Simulation summary

Calculations on AlYN$_{2}$ (Cm) (in the InAlN$_{2}$ lattice) with DFT (PBE) yield a frequency of the lowest Γ-point optical mode (negative values denote imaginary frequencies) of 50.04 cm^-1, a one-third of the trace of the high-frequency dielectric tensor of 6.384 and an isotropically averaged refractive index n(λ → ∞) of 2.527. With r2SCAN meta-GGA, we obtain for HgCd$_{2}$S$_{3}$ (P3m1) (+1% (0001) biaxial strain) a directionally averaged hole effective mass (harmonic mean) of 0.184 m_0. Calculations on cubic MnRbF$_{3}$ (-1.5% (001) biaxial strain) with PBE+U yield a largest atomic spin magnetic moment of 4.622 Bohr magnetons. Calculations on a sheet of NiPS3 with PBE+U (remark: not the ground state) yield an ionization energy of 5.43 eV.